compound & space group & system & theory & average nearest-neighbor distance ⟨d$_{NN}$⟩ [Å] & height difference between the highest and lowest nuclei in the film [Å] & shortest interatomic distance d$_{min}$ [Å] \\
\hline
RuRb$_{2}$Cl$_{5}$Br & I4mm & (100) slab, thickness t = 7.0 Å & DFT-r2SCAN & 2.587 & 6.715 & 2.309 \\
CuGePSe & R3m & (11$\bar{2}$0) slab, thickness t = 9.6 Å & DFT-r2SCAN & 2.284 & 8.467 & 2.206 \\